Simulation summary

scission of a ring bond in cyclo[C(CH2CH3)(O)CCCCH]*, yielding CH3CH2C(C)(O)CHCC*, on Ru(10-15) by harmonic transition-state theory on optB88-vdW//rev-vdW-DF2 (remark: the same calculation in rev-vdW-DF2 missed its lab check on barriers; the barrier may be too low, as DFT didn't follow the whole path) -> base-10 logarithm of the forward reaction rate constant in s⁻¹ at 200 °C 10.5, base-10 logarithm of the forward reaction rate constant in s⁻¹ at 300 °C 11.0, base-10 logarithm of the forward reaction rate constant in s⁻¹ at 400 °C 11.4, log10 kb(300 °C) in s⁻¹, backward reaction 1.8